DFT results

According to HISS, Al6NiIrAg4 [P4mm] has a DOS within ~0.4 eV of E_F of 0.229 states/eV per atom.

At the DFT-r2SCAN level, Ba4BiTe2I [I4/mmm] shows a computed band gap of 0.83 eV.